First-principles data

formula	space group	theory	ΔE$_f$ [eV atom⁻¹]
ScNbO$_4$	C2/m	DFT (r2SCAN)	-3.34
Pt7Rh2Te8	R3m	r2SCAN+rVV10	-0.34
Sr$_3$SnSe$_4$	Pmm2	DFT (r2SCAN)	-1.88
BaPbOI$_2$	C2/m	r2SCAN+rVV10	-1.76
CdTeO$_4$	P2$_1$/c	r2SCAN+rVV10	-1.24
Rb$_2$LiScCl$_6$	Fm$\bar{3}$m	r2SCAN+rVV10	-2.42
RbPb$_2$F$_5$	I4/mcm	DFT (r2SCAN)	-2.59
PbOF	C2/c	optB86b-vdW	-1.61